Computed values

At the r²SCAN+rVV10 level, the band of the symmetric Mo-N stretch of NH2 bonded to two Mo (one mode per cell) at the reacting site after the step NH3 → NH2* + H* (NH3 dissociates at a bond to H) on half a monolayer of O in threefold-hollow sites on Mo(110), 2×1 (1.1 nm² cell) (remark: such values missed their lab check in r2SCAN+rVV10; the product may have lower forms) shows a wave number (harmonic) of 517 cm^-1 and a harmonic wavenumber with deuterium substituted for hydrogen of 489 cm^-1.
According to DFT (r2SCAN), a Si_Hf-N_O pair in polar orthorhombic HfO2 (space group Pca21) (charge +1, at a 3-fold site of O, C1 symmetry, local vibrational mode: the 2nd highest of 3, mainly a stretch of O-Si) (remark: its lab check passed, but had no case like this) has a wave number within the harmonic approximation of 870 cm^-1, a harmonic LVM frequency ω with ³⁰Si instead of ²⁸Si as the defect Si atom of 864 cm^-1 and an ω_harm (¹⁶O→¹⁸O, one O at 1.66 Å from defect Si) of 848 cm^-1.
According to HSE06 at r²SCAN's lattice, a F_i-Sn_Ga pair in Ga1 N1 (charge +1, C1 symmetry, local vibrational mode: the 2nd highest of 3, in a phonon gap) (remark: its lab check passed, but had no case like this) has a wave number within the harmonic approximation of 476 cm^-1.
According to DFT (PBEsol), the band of the C-H stretch of CH bonded to two C and Ru (the higher in wavenumber of 2 such; 8 modes per cell) at the reacting site after the step RuCp2 → C10H9Ru* + H* (RuCp2 dissociates at a C-H bond of a ring) on Ir(111), with a quarter layer of O in fcc hollows (2×2) (1.0 nm² cell) (remark: such values missed their lab check in r2SCAN+rVV10; the product may have lower forms) has an ω_harm (intensity-weighted mean) of 3148 cm^-1.
According to r²SCAN+rVV10, the band of the bend of OH bonded to Si (the highest in wavenumber of 3 such; one mode per cell) at the reacting site before the step O-H* + Si(nPr)(OMe)3 → O-Si(OMe)3* + C3H8 on amorphous SiO2 slab bearing 4.1 OH per square nanometer of surface (1.5 nm² cell) (remark: such values missed their lab check in r2SCAN+rVV10; one small patch, and a learned potential made the glass) has a wave number (harmonic) of 1142 cm^-1 and a harmonic wavenumber with deuterium substituted for hydrogen of 856 cm^-1.
According to r²SCAN+rVV10, a gain peak (mostly the O-H stretch of OH bonded to Ga and Hf) in the infrared difference spectrum (after less before, reacting groups only, field normal to the surface, 20 cm-1 line width) of the step O-H* + HfCl4 → O-HfCl3* + HCl on amorphous InGaZnO4 slab bearing 6.9 OH per square nanometer of surface (1.2 nm² cell) (remark: such values missed their lab check in r2SCAN+rVV10; one small patch, and a learned potential made the glass; the product may have lower forms) has a wave number (harmonic) of 3752 cm^-1.
According to r²SCAN+rVV10, the band of the C-C stretch of CH bonded to two C (mixed with the Si-C stretch of C bonded to two C and Si; bend of CH bonded to two C; the 3rd highest in wavenumber of 3 such; one mode per cell) at the reacting site after the step O-H* + SiPh(OMe)3 → O-SiPh(OMe)2* + MeOH on hydroxylated α-Al2O3(0001), with 15.3 bridging OH per nm² (1.4 nm² cell) (remark: such values missed their lab check in r2SCAN+rVV10; the product may have lower forms) has a wave number (harmonic) of 1141 cm^-1 and a harmonic wavenumber with deuterium substituted for hydrogen of 1082 cm^-1.
According to DFT (PBEsol), the band of the symmetric N-H stretch of NH2 bonded to two Rh (2 modes per cell) at the reacting site after the step N2H4 → NH2* + NH2* (N2H4 dissociates at its N-N bond) on bare Rh(111) (1.0 nm² cell) (remark: such values missed their lab check in r2SCAN+rVV10; the product may have lower forms) has an ω_harm (intensity-weighted mean) of 3311 cm^-1.
According to DFT (PBEsol), the band of the umbrella of CH3 bonded to C (the higher in wavenumber of 2 such; one mode per cell) at the reacting site after the step Ru(dmbd)(CO)3 → Ru(dmbd)(CO)2* + CO* (dmbd = 2,3-dimethylbutadiene) on bare W(110) (1.1 nm² cell) (remark: such values missed their lab check in r2SCAN+rVV10; the product may have lower forms) has a wave number (harmonic) of 1339 cm^-1.
According to HSE06 at r²SCAN's lattice, a v_Cd-P_Te pair in Cd1 Te1 (charge -2, C3v symmetry, local vibrational mode: the highest of 2, 2-fold degenerate) has a harmonic vibrational frequency (64-site supercell, single k-point) of 302 cm^-1.
At the rev-vdW-DF2 level, the band of the torsion of CH3 bonded to three Ru (one mode per cell) at the reacting site after the step GaMe3 → GaMe2* + Me* on bare Ru(0001) surface (1.0 nm² cell) (remark: such values missed their lab check in r2SCAN+rVV10; the product may have lower forms) shows a wave number (harmonic) of 460 cm^-1.
According to HSE06 at r²SCAN's lattice, a v_Sb-Be_Ga pair in Ga1 Sb1 (charge 0, Cs symmetry, local vibrational mode: the 2nd highest of 3, mainly a stretch of Sb-Be) has a harmonic vibrational frequency (64-site supercell, single k-point) of 524 cm^-1.